Within r2SCAN, KAuH3 in I4/mmm is found to have a formation energy of -0.24 eV per atom.
Cs2CdSnSe4 in I-42m was studied in HSEsol, where its volume equals 32.5 Å³ per atom.
K2MnCrO4 in I-4 was studied in r2SCAN, where its theoretical band gap equals 1.78 eV.
ScPdAs in F-43m was studied in r²SCAN with spin-orbit coupling, where its band gap with spin-orbit coupling in r2SCAN equals 0.50 eV.
TiSiO4 in P63mc was studied in r2SCAN, where its density equals 1.89 g/cm³, its energy above competing phases equals 84 meV/atom and its cohesive energy equals 6.54 eV/atom.
EuPd in Cmcm was studied in r2SCAN, where its largest atomic moment equals 6.77 μB, its magnetisation equals 1.64 T, its size of the spin polarisation at Fermi level equals 87 % and its lead of parallel spins over the best other order equals 0.0 meV per magnetic atom.
NiMgSrH₄ in P2₁3, cubic was studied in r2SCAN, where its electronic permittivity by r2SCAN equals 6.36.
CoLiH₃ in Pm-3m, cubic (NM calculation) was studied in r2SCAN, where its density equals 3.56 g/cm³, its cohesive energy equals 2.87 eV/atom and its states at Fermi level equals 0.23 per eV per atom.
Within PBE, Fe₂TiSc₃Si₄ in Cm, monoclinic is found to have a formation energy of -0.74 eV per atom.
Na₄SiS₄ in P4₂/nmc, tetragonal was studied in PBE, where its volume equals 22.3 Å³ per atom.
Within HSE06, ordered GaSb₀.₅As₀.₅ in Pmc2₁, orthorhombic is found to have a theoretical least direct gap of 0.70 eV. Experiment gives GaSb0.5As0.5 (alloy, F-43m) a band gap of 0.81 eV.
Within PBE, AlYB₂O₆ in C2/c, monoclinic is found to have a density of 4.39 g/cm³, an energy above competing phases of 58 meV/atom and a cohesive energy of 6.74 eV/atom.
Within r2SCAN, VKBr₃ in P2₁/c, monoclinic is found to have a magnetic moment of 0.00 μB per atom.
Within a study of an altermagnet's splitting in HSE06 (with r²SCAN+U's k-mesh correction), Fe₃MnF₁₂ in C2/c, monoclinic (remark: from a coarse k-mesh) is found to have a mean altermagnetic splitting in HSE06 of 0.008 eV.
Within r2SCAN, NiUSi in Pnma, orthorhombic is found to have a density of 11.60 g/cm³, an energy above competing phases of 40 meV/atom, a cohesive energy of 5.47 eV/atom and a states at Fermi level of 0.92 per eV per atom.
orthorhombic antiperovskite Ca₃PN was studied in DD-RSH-CAM, where its theoretical excess of the least direct gap over the band gap by DD-RSH-CAM equals 0.00 eV.
Within r²SCAN+rVV10, Mn5SbTe8 in R-3m is found to have a magnetic moment of 0.00 μB per atom.
BiNaO₂ in C2/c, monoclinic was studied in G0W0 with spin-orbit coupling, where its theoretical band gap equals 2.52 eV.
Within r2SCAN, η-Mn₃Mo₃C is found to have a theoretical band gap of 0.00 eV.
Within r2SCAN, RbAgZn2Se3 in P42/mmc is found to have a formation energy of -0.76 eV per atom.
Within HSE06, SrTlI₃ in Pnma, orthorhombic is found to have a theoretical band gap of 3.43 eV.
Within PBEsol+DMFT at 1200 K, paramagnetic, Y2FeSnO7 in Imma (double counting: following, kelvin: 1200) is found to have a paramagnet's gap by DMFT of 0.0 eV, a paramagnet's largest lasting local moment along one axis by DMFT of 3.8 μB and a largest instantaneous local moment along one axis by DMFT of 3.98 μB.
Within PBE, MoTa₂S₆ in P6₃/mcm, hexagonal is found to have a density of 5.55 g/cm³, an energy above competing phases of 13 meV/atom, a cohesive energy of 5.54 eV/atom and a states at Fermi level of 0.59 per eV per atom.
Within r²SCAN's bands with HSE06's correction to the gap (without spin-orbit coupling), ZnBa₂As₂ in Ibam, orthorhombic (temperature: 300, doping: 20) is found to have a theoretical band gap of the bands used, negative for an overlap of 1.18 eV.